Computed values

At the an optimally tuned hybrid (PBE-based) level, Ca17PbO18 in P4/mmm shows a tuned fraction of short-range exact exchange of 21.3 % and a WF spread Ω for the orbital used to tune the hybrid of 2.61 Å².
According to an optimally tuned hybrid (PBE-based), orthorhombic CsCu<sub>2</sub>VSe<sub>4</sub> in Ama2, orthorhombic has a tuned fraction of short-range exact exchange of 24.4 % and a WF spread Ω for the orbital used to tune the hybrid of 2.72 Å².